Computed values

Task: estimate the DFT (LDA) result for B2NAs in C2/m (-3% biaxial strain in the (001) plane).
Answer: density of electronic states g(E) within roughly 0.2 eV on either side of the Fermi level 0.111 states/eV per atom

Q: What does LDA (VWN) give for Li2Si in R-3m (-3% uniaxial strain along [0001])?
A: The density of electronic states g(E) within roughly 0.2 eV on either side of the Fermi level is 0.196 states/eV per atom.

Q: What does DFT-r2SCAN give for orthorhombic AgPt3 in Cmmm, #65?
A: The density of electronic states g(E) within roughly 0.2 eV on either side of the Fermi level is 0.792 states/eV per atom.

Task: estimate the DFT-r2SCAN result for orthorhombic MoSi4Ti2Zr in Pmmm, #47.
Answer: density of electronic states g(E) within roughly 0.2 eV on either side of the Fermi level 0.437 states/eV per atom

Task: estimate the DFT-PBEsol result for monoclinic Bi2In2Pd3 in C2/m, #12 (on the lattice of Ni3In2Bi2).
Answer: density of electronic states g(E) within roughly 0.2 eV on either side of the Fermi level 0.381 states/eV per atom

Q: What does DFT-PBE give for trigonal CdMnSeTe in P3m1, #156 (on the lattice of CdZnSeTe) (remark: doubtful: the average over energy may be far from the value at the Fermi level itself, and can even change the other way)?
A: The density of electronic states g(E) within roughly 0.2 eV on either side of the Fermi level is 0.103 states/eV per atom and the spin polarization near the Fermi level is -35.33 %.

Q: What does DFT-PBE give for rhombohedral PbSe2Zn in R-3m, #166 (remark: doubtful)?
A: The density of electronic states g(E) within roughly 0.2 eV on either side of the Fermi level is 0.051 states/eV per atom.

Q: What does DFT-PBE give for trigonal HfMoN2 in P-3m1, #164 (+1.6% biaxial strain in the (11-20) plane)?
A: The density of electronic states g(E) within roughly 0.2 eV on either side of the Fermi level is 0.281 states/eV per atom, the ⟨vF⟩ is 3.502 10⁵ m/s, the E_strained − E_unstrained is 10.79 meV/atom and the mean in-plane stress (negative in compression) is 9.774 GPa.

Q: What does DFT (LDA) give for trigonal AlAsGaN in P3m1, #156?
A: The density of electronic states g(E) within roughly 0.2 eV on either side of the Fermi level is 0.143 states/eV per atom.

Task: estimate the revTPSS result for rhombohedral BGaSb2 in R3m, #160.
Answer: density of electronic states g(E) within roughly 0.2 eV on either side of the Fermi level 0.063 states/eV per atom

Task: estimate the RPBE result for L21 Co2FeSi (remark: doubtful).
Answer: density of electronic states g(E) within roughly 0.2 eV on either side of the Fermi level 0.629 states/eV per atom and spin polarization near the Fermi level -42.13 %

Q: What does DFT-r2SCAN give for monoclinic Cu3Ni2 in C2/m, #12 (-4.5% biaxial strain in the (001) plane, other dimensions held) (remark: doubtful: the average over energy may be far from the value at the Fermi level itself, and can even change the other way)?
A: The density of electronic states g(E) within roughly 0.2 eV on either side of the Fermi level is 0.650 states/eV per atom.